At the LAK on r2SCAN geometries level, an H atom (neighbours Ga at 1.52 Å (which has 3 O), Zn at 2.18 Å (4 O); nearest O at 2.04 and 2.60 Å) at an O vacancy holding one H (charge -1; as H on metal; the missing O was bonded to 1 In, 1 Ga and 2 Zn; nearest metals Ga at 1.2 Å, Ga at 1.7 Å, Ga at 2.8 Å, Zn at 3.0 Å and In at 3.3 Å) in InGaZnO4 (amorphous, quench rate = 3 K/ps) (remark: such values missed their lab check, which had only other elements; a learned potential made the glass; it may ionize in a larger cell; metals trap two of the electrons, and in HSE06 such forms are almost never as stable as charge +1) shows a C_Q (e²qQ/h) of ²H of 0.082 MHz and an EFG asymmetry parameter η of 0.12.
At the LAK on r2SCAN geometries level, an H atom (of a hydroxyl; nearest O at 0.973 and 2.11 Å; its O has Zn at 2.01 Å (which has 4 O), In at 2.13 Å (6 O), In at 2.63 Å (5 O)) at interstitial H (charge -1; as a hydroxyl; nearest metals In at 2.5 Å, Zn at 2.7 Å, In at 2.7 Å, In at 2.8 Å and In at 3.1 Å) in amorphous phase of In-Ga-Zn-O with 3:1:1 cation stoichiometry (remark: such values missed their lab check, which had only other elements; a learned potential made the glass; it may ionize in a larger cell; metals trap two of the electrons, and in HSE06 such forms are almost never as stable as charge +1; includes a lasting rearrangement of the glass) shows a C_Q (e²qQ/h) of ²H of 0.276 MHz and an EFG asymmetry parameter η of 0.10.
At the DFT (r2SCAN) level, an H atom (neighbours Zn at 1.63 Å (which has 3 O), Zn at 1.72 Å (3 O); nearest O at 2.85 and 2.87 Å) at an O vacancy holding two H (charge 0; as two H on metals; the missing O was bonded to 1 In, 1 Ga and 2 Zn; nearest metals Zn at 2.0 Å, Zn at 2.0 Å, Ga at 2.5 Å, In at 2.8 Å and Zn at 3.1 Å) in amorphous phase of In-Ga-Zn-O with 2:1:2 cation stoichiometry (remark: such values missed their lab check, which had only other elements; a learned potential made the glass; includes a lasting rearrangement of the glass) shows a C_Q (e²qQ/h) of ²H of 0.058 MHz and an EFG asymmetry parameter η of 0.58.
According to HSE06 on r2SCAN geometries, an H atom (neighbours In at 1.88 Å (which has 5 O), In at 2.07 Å (4 O), Zn at 2.20 Å (3 O); nearest O at 2.42 and 2.49 Å) at an O vacancy holding two H (charge 0; as two H on metals; the missing O was bonded to 2 In and 2 Zn; nearest metals Zn at 2.0 Å, In at 2.1 Å, In at 2.2 Å, Zn at 2.5 Å and Zn at 3.4 Å) in amorphous phase of In-Ga-Zn-O with 2:1:1 cation stoichiometry (remark: such values missed their lab check, which had only other elements; a learned potential made the glass) has a C_Q (e²qQ/h) of ²H of 0.051 MHz and an EFG asymmetry parameter η of 0.20.
According to HSE06 on r2SCAN geometries, an H atom (neighbours Zn at 1.67 Å (which has 3 O), Zn at 1.69 Å (3 O); nearest O at 2.77 and 2.90 Å) at an O vacancy holding two H (charge +2; as one H on metal and a hydroxyl; the missing O was bonded to 1 In and 3 Zn; nearest metals Zn at 1.9 Å, Zn at 2.0 Å, Zn at 2.4 Å, In at 2.6 Å and Ga at 3.1 Å) in amorphous phase of In-Ga-Zn-O with 1:1:4 cation stoichiometry (remark: such values missed their lab check, which had only other elements; a learned potential made the glass) has a C_Q (e²qQ/h) of ²H of 0.052 MHz and an EFG asymmetry parameter η of 0.74.
According to HSE06 on r2SCAN geometries, an H atom (neighbours Zn at 1.70 Å (which has 3 O), In at 1.98 Å (5 O), In at 2.28 Å (3 O); nearest O at 2.34 and 2.53 Å) at an O vacancy holding one H (charge -1; as H on metal; the missing O was bonded to 2 In and 1 Zn; nearest metals In at 1.7 Å, In at 2.1 Å, Zn at 2.1 Å, In at 3.4 Å and In at 3.5 Å) in amorphous In-Ga-Zn oxide (In:Ga:Zn = 4:2:3) (remark: such values missed their lab check, which had only other elements; a learned potential made the glass; metals trap two of the electrons, and in HSE06 such forms are almost never as stable as charge +1) has a C_Q (e²qQ/h) of ²H of 0.048 MHz and an EFG asymmetry parameter η of 0.75.
At the LAK on r2SCAN geometries level, an H atom (of a hydroxyl; nearest O at 0.979 and 1.94 Å; its O has Ga at 1.83 Å (which has 4 O), Zn at 2.19 Å (3 O)) at interstitial H (charge -1; as a hydroxyl; nearest metals Ga at 2.3 Å, Zn at 2.5 Å, Ga at 2.8 Å, Zn at 2.8 Å and Ga at 2.9 Å) in amorphous phase of In-Ga-Zn-O with 1:3:2 cation stoichiometry (remark: such values missed their lab check, which had only other elements; a learned potential made the glass; metals trap two of the electrons, and in HSE06 such forms are almost never as stable as charge +1) shows a C_Q (e²qQ/h) of ²H of 0.249 MHz and an EFG asymmetry parameter η of 0.04.